Calculated properties

| Crystal | Space group | Method | Result |
|---|---|---|---|
| ordered Cu$_2$In$_{0.5}$Ga$_{0.5}$ | F$\bar{4}$3m, cubic | r2SCAN | ε″ (interband, 0.5 eV) 67; ε″ (interband, 0.75 eV) 63; ε″ (interband, 1 eV) 69; ε″ (interband, 1.25 eV) 67; ε″ (interband, 1.5 eV) 27; ε″ (interband, 2 eV) 16 |
| Mg$_8$Pt$_2$Ge | C2/m, monoclinic | r2SCAN | ε″ (interband, 0.5 eV) 67; ε″ (interband, 0.75 eV) 49; ε″ (interband, 1 eV) 44; ε″ (interband, 1.25 eV) 33; ε″ (interband, 1.5 eV) 25; ε″ (interband, 2 eV) 20 |
| La$_2$MgAg$_3$ | P$\bar{3}$m1, trigonal | r2SCAN | ε″ (interband, 3 eV) 7.4; ε″ (interband, 5 eV) 7.1 |
| CaNi$_2$Al$_3$ | P6/mmm, hexagonal | r2SCAN | ε″ (interband, 3 eV) 14; ε″ (interband, 5 eV) 7.4 |
| ZrBi | P4/nmm, tetragonal | r2SCAN+rVV10 | ε″ (interband, 3 eV) 15; ε″ (interband, 5 eV) 13 |
| Nb2PdCu | P4/mmm | r2SCAN | ε″ (interband, 0.5 eV) 89; ε″ (interband, 0.75 eV) 46; ε″ (interband, 1 eV) 33; ε″ (interband, 1.25 eV) 34; ε″ (interband, 1.5 eV) 33; ε″ (interband, 2 eV) 17 |
| Hf$_6$RuIn$_2$ | P$\bar{6}$2m, hexagonal | r2SCAN | ε″ (interband, 3 eV) 14; ε″ (interband, 5 eV) 9.0 |
| BaRuZn$_2$In | P4/mmm, tetragonal | r2SCAN | ε″ (interband, 3 eV) 8.1; ε″ (interband, 5 eV) 7.7 |
| Mg$_3$In$_{13}$ | P4/mmm, tetragonal | r2SCAN | ε″ (interband, 3 eV) 4.1; ε″ (interband, 5 eV) 0.90 |
| RbLuCuSe3 | Cmcm | r2SCAN+rVV10 | ε″ (interband, 0.5 eV) 17; ε″ (interband, 0.75 eV) 6.2; ε″ (interband, 1 eV) 2.9; ε″ (interband, 1.25 eV) 1.4; ε″ (interband, 1.5 eV) 1.3; ε″ (interband, 2 eV) 1.4 |
| Zr$_4$SiC$_2$ | Cmcm, orthorhombic | r2SCAN | ε″ (interband, 3 eV) 15; ε″ (interband, 5 eV) 8.6 |
| MgZrPtCu | F-43m | r2SCAN | ε″ (interband, 0.5 eV) 59; ε″ (interband, 0.75 eV) 33; ε″ (interband, 1 eV) 28; ε″ (interband, 1.25 eV) 20; ε″ (interband, 1.5 eV) 14; ε″ (interband, 2 eV) 14 |
| Au$_5$In$_4$ | C2/m, monoclinic | r2SCAN | ε″ (interband, 0.5 eV) 107; ε″ (interband, 0.75 eV) 82; ε″ (interband, 1 eV) 46; ε″ (interband, 1.25 eV) 29; ε″ (interband, 1.5 eV) 26; ε″ (interband, 2 eV) 18 |
| CsUSeS | R3m, rhombohedral | r2SCAN+rVV10 | ε″ (interband, 0.5 eV) 8.7; ε″ (interband, 0.75 eV) 6.1; ε″ (interband, 1 eV) 3.5; ε″ (interband, 1.25 eV) 2.3; ε″ (interband, 1.5 eV) 2.7; ε″ (interband, 2 eV) 1.1 |
| Sr2Pd8P | Amm2 | r2SCAN | ε″ (interband, 0.5 eV) 55; ε″ (interband, 0.75 eV) 41; ε″ (interband, 1 eV) 37; ε″ (interband, 1.25 eV) 31; ε″ (interband, 1.5 eV) 26; ε″ (interband, 2 eV) 20 |
| Zr$_3$ZnS | Cmcm, orthorhombic | r2SCAN | ε″ (interband, 3 eV) 13; ε″ (interband, 5 eV) 7.6 |
| Ti$_2$CO | I4$_1$/amd, tetragonal | r2SCAN | ε″ (interband, 0.5 eV) 21; ε″ (interband, 0.75 eV) 27; ε″ (interband, 1 eV) 21; ε″ (interband, 1.25 eV) 17; ε″ (interband, 1.5 eV) 13; ε″ (interband, 2 eV) 9.0 |
| Nb$_6$BiSb | Pm$\bar{3}$, cubic | r2SCAN | ε″ (interband, 3 eV) 22; ε″ (interband, 5 eV) 9.1 |
| HfTi$_5$C$_3$ | C2/m, monoclinic | r2SCAN | ε″ (interband, 3 eV) 12; ε″ (interband, 5 eV) 9.5 |
| K2LiCdF6 | Fm-3m | r2SCAN | ε″ (interband, 0.5 eV) 2.1; ε″ (interband, 0.75 eV) 0.20; ε″ (interband, 1 eV) 3.4; ε″ (interband, 1.25 eV) 6.7; ε″ (interband, 1.5 eV) 1.6; ε″ (interband, 2 eV) 0.67 |
| Mg$_{16}$ZnAl$_{12}$ | I$\bar{4}$3m, cubic | r2SCAN | ε″ (interband, 0.5 eV) 141; ε″ (interband, 0.75 eV) 117; ε″ (interband, 1 eV) 100; ε″ (interband, 1.25 eV) 79; ε″ (interband, 1.5 eV) 58; ε″ (interband, 2 eV) 25 |
| Zr$_4$PdAu | Cmmm, orthorhombic | r2SCAN | ε″ (interband, 0.5 eV) 40; ε″ (interband, 0.75 eV) 50; ε″ (interband, 1 eV) 35; ε″ (interband, 1.25 eV) 28; ε″ (interband, 1.5 eV) 30; ε″ (interband, 2 eV) 31 |
| La$_8$IrPt$_2$C | P2/m, monoclinic | r2SCAN | ε″ (interband, 3 eV) 8.0; ε″ (interband, 5 eV) 7.2 |
| Sm$_5$Ge$_3$C | P6$_3$/mcm, hexagonal | r2SCAN | ε″ (interband, 3 eV) 10; ε″ (interband, 5 eV) 11 |
| MgHfPdAg | F$\bar{4}$3m, cubic | r2SCAN | ε″ (interband, 0.5 eV) 115; ε″ (interband, 0.75 eV) 41; ε″ (interband, 1 eV) 19; ε″ (interband, 1.25 eV) 12; ε″ (interband, 1.5 eV) 8.9; ε″ (interband, 2 eV) 7.7 |
| Ag$_4$GeSb$_3$Te$_8$ | R$\bar{3}$m, rhombohedral | r2SCAN+rVV10 | ε″ (interband, 0.5 eV) 1.8; ε″ (interband, 0.75 eV) 4.6; ε″ (interband, 1 eV) 14; ε″ (interband, 1.25 eV) 27; ε″ (interband, 1.5 eV) 44; ε″ (interband, 2 eV) 53 |
| ordered Zr$_{0.5}$Ti$_{0.5}$Cu | Fm$\bar{3}$m, cubic | r2SCAN | ε″ (interband, 3 eV) 10; ε″ (interband, 5 eV) 8.8 |
| Sn$_7$Te$_{10}$ | R$\bar{3}$m, rhombohedral | r2SCAN+rVV10 | ε″ (interband, 3 eV) 22; ε″ (interband, 5 eV) 4.7 |
| SbTe$_2$ | P$\bar{3}$m1, trigonal | r2SCAN+rVV10 | ε″ (interband, 3 eV) 25; ε″ (interband, 5 eV) 3.2 |
| LuRu$_4$B$_4$ | I4$_1$/acd, tetragonal | r2SCAN | ε″ (interband, 0.5 eV) 34; ε″ (interband, 0.75 eV) 20; ε″ (interband, 1 eV) 32; ε″ (interband, 1.25 eV) 35; ε″ (interband, 1.5 eV) 31; ε″ (interband, 2 eV) 28 |
| Sr3Ir | Cmcm | r2SCAN+rVV10 | ε″ (interband, 3 eV) 7.3; ε″ (interband, 5 eV) 2.8 |
| BaAgZn$_3$ | Fmm2, orthorhombic | r2SCAN | ε″ (interband, 3 eV) 5.1; ε″ (interband, 5 eV) 3.8 |